NiH (Fm-3m): theory against experiment

Formation energy: calculated: SevenNet-0 (machine-learned potential) -0.08 eV/atom; LDA -0.235 eV/atom; PBE -0.036 eV/atom; the RPA on formation and cohesion (on PBEsol's orbitals) 0.07 eV/atom; PBEsol -0.14 eV/atom; the RPA on formation and cohesion (on PBE's orbitals) 0.06 eV/atom; r²SCAN -0.009 eV/atom; MACE-MPA-0 (machine-learned potential) -0.093 eV/atom; r2SCAN+rVV10 -0.027 eV/atom; PET-OMat-S (machine-learned potential) -0.051 eV/atom; BLYP 0.029 eV/atom | expt.: -4.4 kJ/mol, or -0.0228 eV/atom (formation enthalpy)